Computed values

Formula	Case	Theory	Remark	E° vs SHE [V]
the aqueous half-reaction [CuF3(H2O)3] + e⁻ ⇌ [CuF3(H2O)]⁻ + 2 H2O	-	r2SCAN-D4/SMD//B3LYP-D4 with no outer waters and a literature proton hydration energy	the same calculation in ωB97M-V/SMD missed its lab check; the method's mean absolute error on like measurements is 0.26 V	1.59
aqueous ([GeCl3(OH)2]⁻ + 2 H⁺)/([GeCl3]⁻ + 2 H2O) half-cell (n = 2)	-	LC-ωPBE-D3(BJ)/SMD//B3LYP-D4 with no outer waters	the same calculation in ωB97M-V/SMD missed its lab check; the method's mean absolute error on like measurements is 0.44 V	0.01
reduction half-reaction [VOF(OH)(H2O)3] + H⁺ + e⁻ ⇌ [VF(OH)2(H2O)3] in aqueous solution	-	r2SCAN-D4/SMD//B3LYP-D4 with 12 explicit outer waters	the method's mean absolute error on like measurements is 0.30 V; a structure keeps a stray imaginary mode	0.14
the aqueous half-reaction [WOF2(OH)(H2O)2] + e⁻ ⇌ [WF2(OH)3(H2O)]⁻	-	ωB97M-V/SMD//B3LYP-D4 with 12 explicit outer waters	the method's mean absolute error on like measurements is 0.19 V	-1.06
the aqueous half-reaction [Cu(C2H4NO2)(H2O)3]⁺ + e⁻ ⇌ [Cu(C2H4NO2)(H2O)] + 2 H2O	ligand, in any protonation state: acetohydroxamate	r2SCAN-D4/SMD//B3LYP-D4 with no outer waters and a literature proton hydration energy	the same calculation in ωB97M-V/SMD missed its lab check; the method's mean absolute error on like measurements is 0.26 V	-0.20
aqueous reduction reaction [AsO2(HPO4)(OH)]²⁻ + 2 H⁺ + 2 e⁻ ⟶ [As(PO4)(OH)2]²⁻ + H2O	ligand, in any protonation state: phosphate	r2SCAN-D4/SMD//B3LYP-D4 with no outer waters	the same calculation in ωB97M-V/SMD missed its lab check; the method's mean absolute error on like measurements is 0.26 V	0.39
1e⁻/1H⁺ reduction of [WO2F4]²⁻ to [WOF4(OH)]²⁻ in water	-	LC-ωPBE-D3(BJ)/SMD//B3LYP-D4 with no outer waters	the same calculation in ωB97M-V/SMD missed its lab check; the method's mean absolute error on like measurements is 0.44 V	-0.34